compound & case & functional & remark & layer-resolved out-of-plane cation–anion polar shift (cation layer 2) [Å] & layer-resolved out-of-plane cation–anion polar shift (cation layer 3) [Å] & layer-resolved out-of-plane cation–anion polar shift (cation layer 4) [Å] & layer-resolved out-of-plane cation–anion polar shift (cation layer 5) [Å] & layer-resolved out-of-plane cation–anion polar shift (cation layer 6) [Å] & layer-resolved out-of-plane cation–anion polar shift (cation layer 7) [Å] \\
\hline
short-circuited Mo(110)/Hf0.5Zr0.5O2(001)/Mo(110) capacitor with a polar Pca2_1 film & 8 cation planes thick, ordered alloy, bcc Mo strained to fit the film, abrupt single-domain model, polarization counted from cubic fluorite, with Nb in place of the metal of the electrode's first plane at its top interface, polarized away from the top interface, planes counted from the interface that the polarization points away from & r2SCAN+rVV10 & not checked against measurements & 0.30 & 0.31 & 0.31 & 0.31 & 0.32 & 0.31 \\
(001)-oriented polar orthorhombic Hf0.5Zr0.5O2 film (space group Pca2_1) between two short-circuited RuAl(110) electrodes & 8 cation planes thick, ordered alloy, CsCl-type RuAl strained to fit the film, abrupt single-domain model, polarization counted from cubic fluorite, with 1/2 F added for each outermost cation at its top interface, polarized toward the top interface, planes counted from the interface that the polarization points away from & r2SCAN+rVV10 & not checked against measurements & 0.30 & 0.31 & 0.31 & 0.31 & 0.32 & 0.32 \\
zero-bias junction of FE Hf0.5Zr0.5O2(001) (Pca2_1) with N-terminated TiN(111) on both sides & 8 cation planes thick, ordered alloy, rock-salt TiN strained to fit the film, abrupt single-domain model, polarization counted from cubic fluorite, with 1/2 O added and 1/2 H added for each outermost cation at its top interface, polarized toward the top interface, planes counted from the interface that the polarization points away from & r2SCAN+rVV10 & not checked against measurements; an electrode reconstructed & 0.29 & 0.30 & 0.30 & 0.30 & 0.30 & 0.32 \\